compound, space group, case, theory, remark, result
Au adatom on bare GaN(10-10), -, -, r2SCAN+rVV10, this method missed its lab check on metal adatoms, atomic adsorption energy with respect to the isolated atom (negative means binding) -2.296 eV
aqueous oxidation of the Si-H bond of Si(OSiH3)2(SiH3)-H (a cluster model of silicon's native oxide) by HO2⁻, -, "microsolvated by 3 additional H2O, c(etchant) = 1 mol/L, oxidation in multiple steps", ωB97M-V/C-PCM//B3LYP-D4, "this method missed its lab check; no saddle was found, so a constrained structure stands in for it; in ωB97M-V/SMD it lies below a neighboring minimum, so is no barrier from that side", "relative Gibbs energy of TS1 (Si-O formation, 25 °C, separated reactants taken as zero) 25.3 kJ/mol"
Mo(110) (clean surface), -, "reaction Mo(PhEt)2 → C16H19Mo* + H* (by C-H scission; Mo(PhEt)2 = bis(ethylbenzene)molybdenum) at a full inhibitor layer of ethanol (bound by EtOH → C2H5O* + ½ H2; 5.9 per nm²), less one molecule per cell,, simulation cell cross-section 1.54 nm²", optB88-vdW//r2SCAN+rVV10, "not checked against measurements; an unconfirmed saddle; the inhibitors move aside, over an unknown barrier; the reference layer relaxed to a lower form", "transition-state energy relative to the separated reactants 0.34 eV; surface reaction barrier starting from the adsorbed state 1.27 eV; ΔE‡ shift of the TS level by the inhibitor (inhibited − uninhibited, best site on each) 3.20 eV"
zinc-blende GaAs, F-43m, "Ti migration by the vacancy mechanism, path: the lowest for long-range travel, on Ga's site, paired with a vacancy of Ga, charge -2", r²SCAN, a rival form or path lies close; this method missed its lab check, "lowest principal value of the migration dipole tensor, P_saddle − ⟨P_ground⟩ with the ground state averaged over its orientations (positive when it dilates the lattice) -2.5 eV; middle principal value of the elastic dipole difference between the transition state and the orientational average of the ground state, positive for expansion -0.4 eV; max. principal value of the migration dipole tensor, transition state minus orientational average of the ground state (> 0 for expansion) 5.3 eV"